Simulation summary

crystal	space group	system	functional	computed max. energy gap near EF [eV]	computed highest occupied to lowest unoccupied eigenvalue gap [eV]
ordered Mg₀.₇₅Zn₀.₂₅O	Pm3̄m	S incorporated on the O sublattice (next to 6 Mg), sublattice concentration 1/16	PBEsol	1.862	1.862